{"formula": "FeCo4Zn", "sg": "Cmmm", "xc": "r2SCAN", "spectral extent of optical hyperbolicity [eV]": 0.00, "absorptive part ε2 of the interband dielectric function averaged from 800 to 2500 nm": 26}
{"formula": "Ba2EuO6Re", "sg": "I4/m", "xc": "r2SCAN", "Eu local moment [μ_B]": 6.30, "Re local moment [μ_B]": 0.69}